DFT results

[r²SCAN+rVV10] Br-exchanged Ge(111):H (one H per top Ge atom) with 0.8 H per nm² converted to Br, A = 1.25 nm² per surface cell: number of broken back bonds in the cell = 0